Simulation summary

[an optimally tuned hybrid (PBE-based)] GaAlGeSiAs₂ in P3m1, No. 156: tuned share of exact exchange at short range = 25.5 %, spread of the Wannier function that it's tuned on = 3.75 Å²
[an optimally tuned hybrid (PBE-based)] Te₂SO₇ in Pmn2₁, No. 31: tuned share of exact exchange at short range = 23.3 %, spread of the Wannier function that it's tuned on = 0.95 Å²
[an optimally tuned hybrid (PBE-based)] In₂GaSiS₃ in P3̄m1, No. 164: tuned share of exact exchange at short range = 26.2 %, spread of the Wannier function that it's tuned on = 2.22 Å²
[an optimally tuned hybrid (PBE-based)] CsCuTeS3 in P213: tuned share of exact exchange at short range = 27.4 %, spread of the Wannier function that it's tuned on = 2.44 Å²
[an optimally tuned hybrid (PBE-based)] orthorhombic calcium stannate: tuned share of exact exchange at short range = 26.4 %, spread of the Wannier function that it's tuned on = 1.01 Å²
[an optimally tuned hybrid (PBE-based)] strontium cyanamide in Pnnm, No. 58: tuned share of exact exchange at short range = 37.5 %, spread of the Wannier function that it's tuned on = 2.98 Å²
[an optimally tuned hybrid (PBE-based)] vacancy-ordered double perovskite rubidium hexachlorotitanate in Fm3̄m, No. 225: tuned share of exact exchange at short range = 41.0 %, spread of the Wannier function that it's tuned on = 5.95 Å²
[an optimally tuned hybrid (PBE-based)] CsCuHg5As4Te4Se8 in I-4: tuned share of exact exchange at short range = 25.2 %, spread of the Wannier function that it's tuned on = 3.69 Å²
[an optimally tuned hybrid (PBE-based)] Rb₃As₉P₂ in Pbcn, No. 60: tuned share of exact exchange at short range = 26.0 %, spread of the Wannier function that it's tuned on = 3.55 Å²
[an optimally tuned hybrid (PBE-based)] bismuth sulfide in C2/m, No. 12: tuned share of exact exchange at short range = 18.2 %, spread of the Wannier function that it's tuned on = 4.00 Å²
[an optimally tuned hybrid (PBE-based)] ordered Hg₀.₅Cd₀.₅Br₂ in R3̄m, No. 166: tuned share of exact exchange at short range = 33.1 %, spread of the Wannier function that it's tuned on = 2.94 Å²
[an optimally tuned hybrid (PBE-based)] RbZnInAs₂ in Pnma, No. 62: tuned share of exact exchange at short range = 26.0 %, spread of the Wannier function that it's tuned on = 3.82 Å²